Calculated properties

Compound	Space group	System	Method	Lattice constant a [Å]	Lattice constant c [Å]	Density [g/cm³]	Mean distance to the nearest neighbour [Å]
FeBN2	P-3m1	pressurized to 8 GPa	rev-vdW-DF2	2.569	12.07	4.556	1.614